Simulation summary

Crystal, System, Theory, Remark, Quadrupole coupling C_Q of ¹⁷O [MHz]
reduced-density amorphous InGaZnO4 (ρ = 5.24 g cm⁻³), "O atom (bonded to 3 In and 1 Ga at 1.92 to 2.47 Å), pristine, quenched model 6", LAK on r²SCAN geometries, such values missed their lab check; a learned potential made the glass, 3.49